Cu2CdSiSe2Te2 in Fmm2, -2.25% biaxial strain in the (100) plane
functional: PBEsol
energy relative to the unstrained cell: 8.577 meV/atom
mean in-plane stress, positive in tension: -2.330 GPa

rhombohedral perovskite KNbO₃, (112̄0)-plane biaxial strain: -1.5%
functional: PET-OMAD-S (machine-learned potential)
energy relative to the unstrained cell: 4.471 meV/atom
mean in-plane stress, positive in tension: -3.896 GPa

Y6NiGe2 in P-62m, +2% biaxial strain in the (10-10) plane, other dimensions held
functional: PET-OMAD-S (machine-learned potential)
energy relative to the unstrained cell: 7.985 meV/atom
mean in-plane stress, positive in tension: 2.536 GPa

famatinite-type In₃GaAs₄, ε_[001] = +1.5%, uniaxial
functional: PET-OMat-S (machine-learned potential)
energy relative to the unstrained cell: 1.044 meV/atom
uniaxial stress, positive in tension: 0.779 GPa

MgB₄ in Pnma, orthorhombic, +3.6% (001) biaxial strain, out-of-plane dimension fixed
functional: PBEsol
energy relative to the unstrained cell: 25.45 meV/atom
mean in-plane stress, positive in tension: 12.10 GPa

BaCaN₄ in C2, monoclinic, [001], [010] shear strain component = +4.5%
functional: PET-MAD-S 1.6 (machine-learned potential)
energy relative to the unstrained cell: 3.454 meV/atom
shear stress: 1.542 GPa

TaFeGa₅ in P4/mmm, tetragonal, -2.25% (001) biaxial strain, out-of-plane dimension fixed
functional: PET-OMat-S (machine-learned potential)
energy relative to the unstrained cell: 13.23 meV/atom
mean in-plane stress, positive in tension: -6.358 GPa

HgZnO₂ in R3̄m, rhombohedral, (101̄0)-plane biaxial strain: -0.8%
functional: SevenNet-0 (machine-learned potential)
remark: doubtful: a label or description may not fit the structure that was computed
energy relative to the unstrained cell: 1.671 meV/atom
mean in-plane stress, positive in tension: -1.866 GPa

BaCoO2 in Cmme, +1.5% biaxial strain in the (010) plane
functional: PBEsol
remark: doubtful
energy relative to the unstrained cell: 3.633 meV/atom

LaRhNiSnSb in P4/nmm, tetragonal, (100)-plane biaxial strain: -2%
functional: PET-OMat-S (machine-learned potential)
energy relative to the unstrained cell: 9.230 meV/atom
mean in-plane stress, positive in tension: -3.688 GPa

Fe₁₃Ni in Amm2, orthorhombic, (100)-plane biaxial strain: +1.5%
functional: PET-OMat-S (machine-learned potential)
energy relative to the unstrained cell: 5.735 meV/atom
mean in-plane stress, positive in tension: 5.535 GPa

B2 FeAl, +1.6% (111) biaxial strain, out-of-plane dimension fixed
functional: SevenNet-l3i5 (machine-learned potential)
energy relative to the unstrained cell: 8.729 meV/atom
mean in-plane stress, positive in tension: 7.095 GPa

MnGaGe in P4/nmm, tetragonal, +2% (001) biaxial strain, out-of-plane dimension fixed
functional: SevenNet-l3i5 (machine-learned potential)
energy relative to the unstrained cell: 7.039 meV/atom
mean in-plane stress, positive in tension: 3.408 GPa

CuInSi₂O₆ in R3, rhombohedral, (0001)-plane biaxial strain: +1%
functional: PBEsol
energy relative to the unstrained cell: 2.525 meV/atom
mean in-plane stress, positive in tension: 4.405 GPa

Cr3Si-type Mo₃Si, ε_[001] = -4.5%, uniaxial
functional: PBEsol
energy relative to the unstrained cell: 45.59 meV/atom
uniaxial stress, positive in tension: -23.16 GPa

CsPbBr₃ in Cmcm, orthorhombic, ε_[100] = +2%, uniaxial
functional: PET-OMat-S (machine-learned potential)
energy relative to the unstrained cell: 1.071 meV/atom
uniaxial stress, positive in tension: 0.416 GPa

SrCuO2 in Cmcm, +1% uniaxial strain along [010]
functional: PBEsol
remark: doubtful
energy relative to the unstrained cell: 0.568 meV/atom
uniaxial stress, positive in tension: 1.423 GPa

CaPd4O8 in R-3m, +1.5% biaxial strain in the (0001) plane
functional: r2SCAN
energy relative to the unstrained cell: 4.849 meV/atom
mean in-plane stress, positive in tension: 3.499 GPa

Al₅As₄Sb in Imm2, orthorhombic, (001)-plane biaxial strain: +1.2%
functional: LDA
energy relative to the unstrained cell: 2.080 meV/atom
mean in-plane stress, positive in tension: 1.198 GPa

SrSnO₃ in Imma, orthorhombic, (100)-plane biaxial strain: +2%
functional: SevenNet-l3i5 (machine-learned potential)
energy relative to the unstrained cell: 9.769 meV/atom
mean in-plane stress, positive in tension: 5.506 GPa

MnGe in P2₁3, cubic, (111)-plane biaxial strain: -2%
functional: SevenNet-0 (machine-learned potential)
energy relative to the unstrained cell: 5.989 meV/atom
mean in-plane stress, positive in tension: -3.627 GPa

TiSi₃O₈ in P2/m, monoclinic, (001)-plane biaxial strain: +1.5%
functional: rigid-ion Morse (force field)
energy relative to the unstrained cell: 6.519 meV/atom
mean in-plane stress, positive in tension: 7.698 GPa

SrNiCuAu in Pm, monoclinic, +1% (100) biaxial strain, out-of-plane dimension fixed
functional: PET-OMat-S (machine-learned potential)
energy relative to the unstrained cell: 1.914 meV/atom
mean in-plane stress, positive in tension: 1.415 GPa

AgC2N3 in Pnma, -3% biaxial strain in the (001) plane
functional: SevenNet-l3i5 (machine-learned potential)
remark: doubtful: it relaxed to a cell whose proportions differ from the given one's by over 8%
energy relative to the unstrained cell: 1.603 meV/atom
mean in-plane stress, positive in tension: -0.483 GPa

HfZrSe₂Te₂ in P3̄m1, trigonal, (0001)-plane biaxial strain: +1%
functional: r2SCAN+D3(BJ)
energy relative to the unstrained cell: 1.599 meV/atom
mean in-plane stress, positive in tension: 1.036 GPa

BaSr₂Ti₃O₉ in P4/mmm, tetragonal, (100)-plane biaxial strain: -0.5%
functional: r2SCAN
energy relative to the unstrained cell: 0.835 meV/atom
mean in-plane stress, positive in tension: -1.914 GPa

Ba₃ZrTi₂O₉ in Pmm2, orthorhombic, (010)-plane biaxial strain: +1%
functional: MACE-MPA-0 (machine-learned potential)
energy relative to the unstrained cell: 1.807 meV/atom
mean in-plane stress, positive in tension: 1.997 GPa

In3AlN3As in Pm, +2.4% biaxial strain in the (100) plane
functional: LDA
energy relative to the unstrained cell: 13.13 meV/atom
mean in-plane stress, positive in tension: 5.122 GPa

beta-FeSi₂, (100)-plane biaxial strain: -3%
functional: PET-MAD-S 1.6 (machine-learned potential)
energy relative to the unstrained cell: 32.36 meV/atom
mean in-plane stress, positive in tension: -15.95 GPa

Cu₄LiAl in C2/m, monoclinic, ε_[001] = +1%, uniaxial
functional: PET-OMat-S (machine-learned potential)
energy relative to the unstrained cell: 0.312 meV/atom
uniaxial stress, positive in tension: 0.772 GPa

CaTiGe₂O₇ in C2, monoclinic, (001)-plane biaxial strain: +0.5%
functional: rigid-ion Morse (force field)
energy relative to the unstrained cell: 0.393 meV/atom
mean in-plane stress, positive in tension: 0.992 GPa

SrAg₂SnS₄ in I222, orthorhombic, ε_[010] = -1.6%, uniaxial
functional: BLYP
energy relative to the unstrained cell: 0.223 meV/atom
uniaxial stress, positive in tension: -0.163 GPa